Calculated properties

a Ga vacancy near the interface of SiO2 on GaN(1-100), 0.6 Å into the GaN from interface 2, at a site bonded to 3 N + 1 O by HSE06 (remark: one site in one model; a metastable level; a nearby site is lower; a lower state of another sort isn't counted; includes a wider rearrangement of the stack; not converged with the cell's size; this method missed its lab check) → ε(-1/-2) − E_VBM, GaN 2.97 eV, (-1/-2) charge transition level below the CBM of GaN 0.24 eV, trap energy ET − EV for the -1/-2 transition, with respect to the a-SiO2 valence band 4.24 eV, EC − Et (-1/-2, a-SiO2) 3.23 eV
Mg_Ga substitutional defect near the Al2O3/GaN(0001) interface, 3.5 Å from the Al2O3/Ga-face GaN(0001) interface (interface 1), on the GaN side by HSE06 (remark: one site in one model; a metastable level; this method missed its lab check) → ε(0/-1) − E_VBM, GaN 0.32 eV
Sb-for-Si substitution at a Si dangling bond with three N back-bonds near the interface of Si3N4 on polar GaN surfaces, 5.1 Å into amorphous Si3N4 from interface 2 (N face, (000-1), of GaN) by TASK (remark: one site in one model; the same calculation in HSE06 missed its lab check) → ε(0/-1) − E_VBM, GaN 2.27 eV, ε(-1/-2) − E_VBM, GaN 3.06 eV